Simulation summary

We ran r2SCAN on As substituting for Sb (next to 1 Co, 1 Rh and 2 Sb) in RhCo3Sb12 (R-3) (1 in 24) and found that its unit-cell parameter a is 12.87 Å, its cell length c is 7.848 Å, its average of the 4 shortest interatomic distances from the doping site is 2.655 Å and its relative change in volume per atom is -1.075 %.

When V3Cr3Ge2 (R32, rhombohedral) is calculated with r2SCAN, the unit-cell parameter a is 6.544 Å, the cell length c is 8.031 Å, the density ρ is 7.593 g/cc, the mean nearest-neighbour (NN) spacing is 2.383 Å and the mean bond length at the V site for 14-fold coordination is 2.691 Å.

When an In_Mg center in CsRbMg2Bi2 (P4mm, tetragonal) (1 of 8 replaced) is calculated with r2SCAN, the unit-cell parameter a is 5.055 Å, the cell length c is 8.952 Å, the average of the 4 shortest interatomic distances from the doping site is 3.099 Å and the relative change in volume per atom is 1.514 %.

When Hf3SiO8 (P-43m) is calculated with HSE06, the unit-cell parameter a is 4.996 Å.

When AgPS4 (P-1, triclinic) is calculated with r2SCAN+D3(BJ), the unit-cell parameter a is 5.810 Å, the unit-cell edge length b is 6.904 Å and the cell length c is 7.743 Å.

When CdAs2 (I4122, tetragonal) is calculated with r2SCAN, the unit-cell parameter a is 8.059 Å and the cell length c is 4.713 Å. Experimentally, CdAs2 (I4122) has a = 7.95, c = 4.67 Å (powder, X-ray diffraction).

When KScTi2O6 (C2/c, monoclinic) is calculated with HSE06, the unit-cell parameter a is 9.304 Å, the unit-cell edge length b is 11.67 Å, the cell length c is 6.359 Å, the density ρ is 2.883 g/cc, the mean nearest-neighbour (NN) spacing is 1.914 Å and the β (conventional cell) is 113.1 °.

We ran r2SCAN on YSc3Al2N6 (C2/m) and found that its unit-cell parameter a is 13.58 Å, its unit-cell edge length b is 3.167 Å and its cell length c is 6.309 Å.

We ran PBEsol on a (010) film of Pd6Cu5Ge (about 13 Å thick (on the ordered crystal's own axes)) and found that its unit-cell parameter a is 4.208 Å, its unit-cell edge length b is 5.934 Å, its mean nearest-neighbour (NN) spacing is 2.532 Å and its thickness d from the bottommost to the topmost atom is 10.77 Å.

We ran r2SCAN on a Pb_In center (5-fold site) in BaIrPdIn2 (Cmme, orthorhombic) (1 of 12 replaced) and found that its unit-cell parameter a is 6.736 Å, its unit-cell edge length b is 6.729 Å, its cell length c is 10.69 Å, its average of the 5 shortest interatomic distances from the doping site is 2.778 Å and its relative change in volume per atom is 0.514 %.

When CdZn3STe3 (Pm, monoclinic) is calculated with r2SCAN, the unit-cell parameter a is 7.002 Å, the unit-cell edge length b is 4.286 Å and the cell length c is 7.383 Å.

When a Ga_B center in Sc2Rh5ZnB2 (P4/mbm, tetragonal) (1 of 8 replaced) is calculated with r2SCAN, the unit-cell parameter a is 9.288 Å, the cell length c is 3.100 Å, the average of the 6 shortest interatomic distances from the doping site is 2.379 Å and the relative change in volume per atom is 2.298 %.

When a Ge_P center (site 4 of 8) in InGa2AlP4 (P1, triclinic) (1 of 16 replaced) is calculated with r2SCAN, the unit-cell parameter a is 3.908 Å, the unit-cell edge length b is 6.968 Å, the cell length c is 13.67 Å, the average of the 4 shortest interatomic distances from the doping site is 2.429 Å and the relative change in volume per atom is 0.767 %.

We ran PBEsol on KNbO3 (P4mm, tetragonal) and found that its unit-cell parameter a is 3.969 Å and its cell length c is 4.067 Å. In the lab, it shows a = 3.997, c = 4.064 Å (tetragonal, phase above 224 C).

When a Ba_La center in LaPbO2Cl (P21/m, monoclinic) (1 of 6 replaced) is calculated with r2SCAN, the unit-cell parameter a is 7.015 Å, the unit-cell edge length b is 4.142 Å, the cell length c is 8.319 Å, the average of the 4 shortest interatomic distances from the doping site is 2.623 Å and the relative change in volume per atom is 1.836 %.

When a Sn_Pt center in antiperovskite Cr3PtN (with 14.3% tin) is calculated with PBEsol (remark: doubtful), the unit-cell parameter a is 3.808 Å, the average of the 12 shortest interatomic distances from the doping site is 2.800 Å and the relative change in volume per atom is 1.559 %.